Calculated properties

amorphous ZrNiCu (atomic ratio Zr:Ni:Cu = 62:21:17) / DFT-r2SCAN (remark: a learned potential made the glass; this method failed its lab check) / thermal conductivity k at 300 K: 5.15 W/mK / κ_e at 300 K: 4.53 W/mK / κ_L(300 K): 0.63 W/mK
amorphous GeSbTe (atomic ratio Ge:Sb:Te = 43:23:34) / r²SCAN with HSE06's shift (remark: a learned potential made the glass) / refractive index (1550 nm): 5.241
amorphous Si45Ta33Al22 oxide / DFT-r2SCAN (remark: a learned potential made the glass) / calculated E_g including tail states: 3.652 eV
amorphous In–Zn–O (31.2 at.% In, 11 at.% Zn and 57.8 at.% O) / r²SCAN+rVV10 (remark: a learned potential made the glass) / average In Born effective charge Z*: 3.23 e / average O Born effective charge Z*: -2.15 e / average Zn Born effective charge Z*: 2.14 e
amorphous Si–Mg–O–N (34.3 at.% Si, 5.1 at.% Mg, 34.6 at.% O and 26.1 at.% N) / r²SCAN+rVV10 (remark: a learned potential made the glass) / ε_∞: 3.04 / static relative permittivity: 6.96
amorphous Si–Al–O (20.1 at.% Si, 15.8 at.% Al and 64 at.% O) / r²SCAN with HSE06's shift (remark: a learned potential made the glass) / calculated E_g (Tauc): 6.464 eV / refractive index (633 nm): 1.535
amorphous Si–Y–Al–O–N (30.4 at.% Si, 8.9 at.% Y, 3 at.% Al, 16.2 at.% O and 41.6 at.% N) / r²SCAN+rVV10 (remark: a learned potential made the glass) / harmonic specific heat at 100 K: 0.184 kJ/(kg K) / harmonic specific heat at 150 K: 0.308 kJ/(kg K) / harmonic specific heat at 200 K: 0.418 kJ/(kg K) / harmonic specific heat at 250 K: 0.512 kJ/(kg K) / harmonic specific heat at 300 K: 0.590 kJ/(kg K) / harmonic specific heat at 400 K: 0.704 kJ/(kg K)
amorphous GeSe (atomic ratio Ge:Se = 37:63) / r²SCAN+rVV10 (remark: a learned potential made the glass; this method failed its lab check; its conductivities tend to be low) / Allen–Feldman κ at 100 K: 0.146 W/mK / Allen–Feldman κ at 150 K: 0.157 W/mK / Allen–Feldman κ at 200 K: 0.163 W/mK / Allen–Feldman κ at 250 K: 0.166 W/mK / Allen–Feldman κ at 400 K: 0.169 W/mK / Allen–Feldman κ at 500 K: 0.170 W/mK
amorphous Si54Ge27Al19 oxide / r²SCAN+rVV10 (remark: a learned potential made the glass; the cells have voids; this method failed its lab check; its conductivities tend to be low) / Allen–Feldman thermal conductivity κ_AF at 300 K: 0.769 W/mK / heat diffusivity at 300 K: 0.438 mm²/s
amorphous Sn–Ga–O (18.5 at.% Sn, 17.8 at.% Ga and 63.7 at.% O) / r²SCAN+rVV10 (remark: a learned potential made the glass) / harmonic specific heat at 500 K: 0.496 kJ/(kg K) / harmonic specific heat at 600 K: 0.514 kJ/(kg K)
amorphous Hf53La26Al14Lu7 oxide / DFT-r2SCAN (remark: a learned potential made the glass) / static relative permittivity: 17.725
amorphous Si–B–O (18.8 at.% Si, 17.4 at.% B and 63.8 at.% O) / r²SCAN+rVV10 (remark: a learned potential made the glass; the cells have voids) / harmonic specific heat at 500 K: 1.07 kJ/(kg K) / harmonic specific heat at 600 K: 1.15 kJ/(kg K)